formula & space group & system & method & remark & magnetic moment per atom [Bohr magnetons per atom] & measured \\
\hline
monoclinic C2CrFeNa6O14Si2 & Pm & +1.5% shear strain between [010] and [100] & DFT (PBEsol) & not the ground state & 0.31 & - \\
hexagonal GeMn3 & P63/mmc & at 16 GPa & DFT-LDA & - & 0.78 & GeMn3 (D0_22, I4/mmm) at ambient pressure: saturation moment per atom = 0.23 μB (298 K, composition Mn3.4Ge) \\
Eu2MgZnAl6 & C222 & - & HSE06 hybrid DFT & - & 1.41 & - \\
tetragonal INdO & P4/nmm & - & rev-vdW-DF2 & - & 1.00 & - \\
monoclinic F6Ge2Ni & C2/m & - & MS1 & - & 0.22 & - \\
orthorhombic C2CrLa & Amm2 & spins 120° spiral & AM05 & - & 0.00 & - \\
cubic F6MgMo & Fm-3m & - & TASK & - & 0.25 & - \\
rhombohedral FeHgLa2O6 & R3 & R3 order with 43% unlike pairs & r2SCAN meta-GGA & doubtful: the cells may be in different spin or electronic states, so their differences needn't come from the stated change & 0.20 & - \\
cubic C4Cr3Nb & Pm-3m & - & DFT-LDA & - & 0.11 & - \\
monoclinic FeNi4Pt & C2/m & +5.4% shear strain between [001] and [010] & r2SCAN meta-GGA & - & 1.04 & - \\
orthorhombic CoZn & Pmmn & on the lattice of PdZn & WC & - & 0.75 & - \\
tetragonal AlCo3Mo2 & P4/mmm & on the lattice of Ti3Mo2Al & MGGAC & - & 1.01 & - \\
cubic perovskite CaO3V & - & - & WC & doubtful: the k-mesh, or the interpolation on it, may be too coarse & 0.06 & - \\
Cr4InTe8 & F-43m & spins up-up-down-down & DFT (PBEsol) & - & 0.00 & - \\
hexagonal CdCoFe & P63/mmc & - & DFT (PBEsol) & - & 1.26 & - \\
orthorhombic CsCuSe3U & Cmcm & +1.5% biaxial strain in the (100) plane & DFT-LDA & - & 0.33 & - \\
trigonal Ca2CuO8Si2Sr & P-3m1 & - & BLYP & doubtful: the run may have ended in a false, metastable or unconverged electronic or spin state & 0.00 & - \\
cubic Mn2RuSn & F-43m & spins parallel & OFR2 & - & 1.82 & - \\
trigonal Al2BaO8V2 & P-3 & on the lattice of BaAl2Zr2O8 & r2SCAN meta-GGA & - & 0.15 & - \\
Ni2CuSn & P4/mmm & on the lattice of Pd2CuSn & OFR2 & - & 0.00 & - \\
H6VO3F3 & R3m & at 6 GPa & LDA+U & - & 0.15 & - \\
cubic FeZn6 & Fm-3m & - & EV93 & - & 0.17 & - \\
cubic Fe2MnSi & Fm-3m & +2% biaxial strain in the (001) plane & HSE06 hybrid DFT & - & 1.88 & unstrained Fe2MnSi (L21, Fm-3m): saturation moment per atom = 0.44 μB (spontaneous magnetisation at 4.2 or 5 K) \\
tetragonal Li3MgPd18V2 & I4mm & - & r2SCAN meta-GGA & - & 0.09 & - \\
orthorhombic FeRhZr2 & Cmmm & - & DFT (PBEsol) & - & 0.18 & - \\
Pu2Pt2Ga & P4/mbm & - & HSE06 hybrid DFT & not the ground state & 2.02 & - \\
tetragonal Ag3Ti2 & I4/mmm & at 10 GPa & DFT (PBEsol) & - & 0.23 & - \\
tetragonal AsNpTe & P4/nmm & - & OFR2 & - & 1.18 & - \\
tetragonal Rh2Si2U & I4/mmm & +1.2% biaxial strain in the (110) plane & HSE06 hybrid DFT & - & 0.00 & - \\
rhombohedral MnN2Si & R-3m & - & r2SCAN meta-GGA & not the ground state & 0.00 & - \\
cubic AlFe & Pm-3m & +1.6% biaxial strain in the (111) plane, other dimensions held & HSE06 hybrid DFT & - & 1.18 & - \\
rhombohedral BiCrSe2 & R-3m & on the lattice of CrBiS2 & HISS & - & 0.00 & - \\